{"formula": "high-temperature Ru2Ge3", "case": "ε_biax = -0.75% in the (001) plane", "xc": "LDA", "calculated E_gap [eV]": 0.4, "lab value": "unstrained Ru2Ge3 (tetragonal (high-temperature), P-4c2): band gap = 0.34 eV (high-temperature phase, from resistivity, resistivity vs temperature)"}
{"formula": "Hf2Zr2N3", "sg": "R3m", "case": "+1.6% biaxial strain in the (0001) plane", "xc": "PBE", "volume [Å^3/atom]": 14}